crystal & symmetry & system & method & remark & result \\
\hline
D019 MoRh$_{3}$ & P6$_{3}$/mmc, hexagonal & - & r2SCAN & not checked against measurements & fraction of the Fermi surface area on open sheets 64 %; S$_{h}$,closed/S$_{FS}$ (area ratio, closed hole pockets to total Fermi surface) 26 %; fraction of the total Fermi surface area in closed electron pockets 9 % \\
the reaction MoO(NH)Cl4* + H* → MoO(NH)Cl3* + HCl* on Mo/N-terminated β-Mo2N(001) & - & - & RPBE//rev-vdW-DF2 & a much lower path may exist; only an estimate, as no saddle converged; further bonds break past the saddle & transition-state energy relative to the separately adsorbed reactants 2.38 eV \\
dissociative electron ionisation of an isolated PFCl molecule into PCl⁺, atomic fluorine and 2 outgoing electrons & - & - & PBE0-D3(BJ)//ωB97X-D3(BJ) & not checked against measurements & thermodynamic threshold (T = 0 K) 14.02 eV \\
amorphous SiO$_{2}$ surface carrying 4.1 × 10¹⁴ OH/cm² & - & band of the symmetric C-H stretch of CH3 bonded to N (2 modes per cell) at the reacting site before the step O-H* + O-SiMe2(NMe2)* → (O)2SiMe2* + HNMe2 (earlier: SiMe2(NMe2)2 binds at O-H and loses NMe2 as HNMe2), cell covering 1.5 square nanometres & r2SCAN+rVV10 & such values missed their lab check in r2SCAN+rVV10; one small patch, and a learned potential made the glass & minimum harmonic wavenumber among the band's modes 2959 1/cm; harmonic vibrational frequency of the band's highest mode 2971 1/cm \\
polar orthorhombic (Pca21) Hf0.5Zr0.5O2 with La on 6.25% of the cation sites, compensating vacancies on 1.56% of the O sites and uncompensated vacancies on 3.12% of the O sites & - & stress-free, one quasi-random Hf15Zr15La2O61 cell, single domain, axis 1 the long one and 3 along the polarization as counted from fluorite & PBEsol & not checked against measurements; the gap is narrow, which makes responses unsure & piezoelectric stress coefficient e$_{33}$ -1.62 C m⁻²; piezoelectric stress coefficient e$_{31}$ -1.31 C m⁻²; piezoelectric stress coefficient e$_{32}$ -1.56 C m⁻²; piezoelectric stress coefficient e$_{15}$ -0.27 C m⁻²; piezoelectric stress coefficient e$_{24}$ 0.60 C m⁻² \\
bare Ir(111) slab & - & Ge atom (in Cl3Ge; bonded to 3 Cl, and to Ir of the surface) of reacted GeCl4 (split into Cl3Ge (on Ir) and Cl (on Ir)), adsorbate coverage of 0.98 per nm² & r2SCAN+rVV10 & other products may be lower & smallest bond length d(Ge–Cl) 2.14 Å; length of the longest germanium–chlorine bond 2.30 Å; Ge–Ir bond length to the surface 2.34 Å; height above the topmost non-hydrogen atom of the adsorbate-free surface 2.3 Å \\
diamond-cubic germanium & Fd$\bar{3}$m, cubic & $\mathrm{Re_{Ge}}$ defect, total magnetic moment 1 μB for q = 0 and 0 μB for q = -1 & DD-r2SCAN & from an extrapolated curve; such barriers missed their lab check, and real ones can be far lower & classical thermal barrier for hole capture from the 1D configuration-coordinate model, starting charge state -1 0.00 eV \\
atomic N adsorbed on 4H-SiC(0001), with one OH on each top Si atom & - & coverage 1.02 per nm², reacted: NH (with H from the surface, on O) & ωB97M-V//r2SCAN+rVV10 & not checked against measurements; an idealized termination; other products may be lower & reactive chemisorption energy, gas-phase reference (negative = exothermic) -1.30 eV \\